Ca2Mg3Ag (space group P63/mmc) by PET-OMat-S (machine-learned potential) => compression modulus 34 GPa
dicalcium cuprate (space group Immm, orthorhombic), Ca-site Na (Na_Ca), 1 in every 10 substituted by vdW-DF-C09 (remark: doubtful: it includes the strain energy of another functional's geometry) => ΔE_sub 3.44 eV
In2Al2As3Sb (space group Amm2, orthorhombic), Al-site Zn (Zn_Al), dopant: Zn, 8.33% by HSE06 hybrid DFT => calculated largest spacing between adjacent energy levels near the Fermi level 0.453 eV, calculated HOMO-LUMO energy gap ΔEHL 0.000 eV
Hf2CN (space group R3m, rhombohedral), neutral C interstitial (C_i), cell size N_atoms = 28 by HSE06 hybrid DFT => DOS within ~0.4 eV of EF 0.222 states/eV per atom
TiGe(001) slab (space group Cmcm, orthorhombic), t_film = 9.2 Å by HSE06 hybrid DFT (remark: doubtful: it includes the strain energy of another functional's geometry) => surface energy per unit area 1.50 J m-2
Sc6P2Te3S (space group P-1, triclinic), P-site As (As_P), 1 in every 6 substituted by r2SCAN meta-GGA => DOS within ~0.4 eV of EF 0.453 states/eV per atom
CoMoAs2(10-10) slab (space group P63/mmc, hexagonal), t_film = 5.9 Å by r2SCAN+rVV10 => DOS within ~0.2 eV of EF 0.741 states/eV per atom
strontium dialuminate (space group C2/c, monoclinic), Al-site Te (Te_Al) (site 1 of 2), 1 in every 8 substituted by HSE06 hybrid DFT => ΔE_sub 8.76 eV
C15 TaV2 (space group Fd-3m, cubic) by WC => DOS within ~0.4 eV of EF 1.374 states/eV per atom
AgAlSiTeSe3 (space group P1, triclinic) by GGA-PBEsol (remark: doubtful) => directional harmonic mean hole mass ⟨1/mh*⟩⁻¹ 1.280 mₑ
MgZr2Pt(110) slab (space group P4mm, tetragonal), t_film = 7.0 Å by GGA-PBEsol => surface energy per unit area 1.61 J m-2
CdGa5Al5O16 (space group Cm, monoclinic) by TPSSh => calculated largest spacing between adjacent energy levels near the Fermi level 3.682 eV, calculated HOMO-LUMO energy gap ΔEHL 3.682 eV
pyrite-type palladium dinitride, Pd-site Cu (Cu_Pd), 1 in every 16 substituted by vdW-DF2 (remark: doubtful) => ΔE_sub 0.34 eV
Mg2HgZnS4(11-20) slab (space group P3m1, trigonal), t_film = 6.0 Å by HSE06 hybrid DFT => VBM depth below vacuum 6.56 eV
orthorhombic LuFeO3(001) slab, t_film = 10.1 Å by GGA-PBEsol => net spin moment 0.60 μB per atom
Mn2InTaO6 (space group R3, rhombohedral) by TM => largest atomic spin magnetic moment 0.892 μB
magnesium thioaluminate (space group I-42m, tetragonal) by PET-OMat-S+D3(BJ) (machine-learned potential) => shear modulus (VRH average) 15.18 GPa, Hill-averaged Young's modulus 41.12 GPa, second-order elastic constant C11 66.22 GPa, second-order elastic constant C12 61.17 GPa, second-order elastic constant C13 30.08 GPa, second-order elastic constant C33 60.37 GPa
Ti3Ir2Pd (space group P4/mmm, tetragonal), neutral Ti antisite on the Pd site (Ti_Pd), pure-element reservoirs, 24-atom supercell by SOGGA11 => ΔEf 1.35 eV
perovskite strontium hafnium sulfide (space group Pnma, orthorhombic) by GGA-PBEsol => formation energy -1.87 eV/atom
germanium carbide (space group P42/mnm, tetragonal) by WC => directional harmonic mean hole mass ⟨1/mh*⟩⁻¹ 0.565 mₑ
TiMoSeTe3 (space group C2/m, monoclinic), isolated sheet, 2-layer stack by DFT-LDA => DOS within ~0.2 eV of EF 0.754 states/eV per atom
RuRhCoAl3 (space group P3m1, trigonal) by GGA-PBEsol => lowest optical phonon frequency at Γ (imaginary shown as negative) 190.9 cm⁻¹
HfTiSnS6 (space group Cm), sheet, 3 layers by r2SCAN+D3(BJ) => mean NN distance 2.468 Å, thickness t measured between outermost atomic centres 14.77 Å, average interlayer spacing 5.878 Å
CoRh2SeS3 (space group R-3m) by GGA-PBEsol => DOS within ~0.4 eV of EF 0.576 states/eV per atom, shear modulus (VRH average) 47.82 GPa, Hill-averaged Young's modulus 129.7 GPa, maximum zone-centre vibrational frequency of the computational cell 399.9 cm⁻¹, Poisson's ratio (Hill) 0.356, longitudinal sound speed in the polycrystalline material 5.728 km/s